Calculated properties

At the HSE06 level, an Al atom (bonded to 4 O at 1.73 to 1.85 Å; 2.0 Å from the defect's centre; 1.4 Å into the amorphous Al2O3 from the interface) at an O vacancy (charge +2; 0.5 Å into the amorphous Al2O3 from the interface) in a stack of amorphous HfO2/amorphous Al2O3 heterostructure (remark: one small model of the interface; includes a wider rearrangement of the stack) shows an IAO partial charge on Al in the ground state of 1.32 e.

At the HSE06 level, an Al atom (bonded to 3 O at 1.74 to 1.80 Å and 1 N at 1.78 Å; bonded to the added N; 0.5 Å into the amorphous Al2O3 from the interface) at an O vacancy with added N (charge -1; 0.1 Å into the amorphous InGaZnO4 from the interface) in a stack of amorphous Al2O3/amorphous InGaZnO4 heterostructure (remark: one small model of the interface; includes a wider rearrangement of the stack) shows an IAO partial charge on Al in the ground state of 1.23 e.